Task: estimate the r2SCAN with semicore states result for an O atom (bonded to 2 In, 1 Ga and 1 Zn at 1.85 to 2.22 Å) in amorphous InGaZnO4 quenched at 3 K/ps (pristine, quenched model 4) (remark: such values missed their lab check; a learned potential made the glass).
Answer: ¹⁷O NMR quadrupolar coupling parameter C_Q -2.50 MHz

Q: What does PBEsol on rescaled r2SCAN geometries give for a free-standing 0.8 nm thick (0001) film of MoP (P-6m2) (5 atomic layers, both faces Mo-terminated) (remark: this method missed its lab check on elements' work functions)?
A: The work function is 4.20 eV.

Task: estimate the GGA-PBEsol result for the Σ33(441)[1-10] symmetric tilt GB in fcc Al (remark: the same calculation in r2SCAN missed its lab check).
Answer: excess energy of the grain boundary per unit area 0.513 J m-2

Q: What does r2SCAN+rVV10 give for an unsupported (001) thin film of brookite-phase TiO2 with 6 cation layers (indexing cell 9.2 × 5.4 × 5.1 Å, biaxial strain: -2%, adsorbates: none) (remark: the same calculation in HSE06 missed its lab check; the k-mesh can miss a band edge)?
A: The average bulk-referenced IP of the two surfaces is 7.54 eV.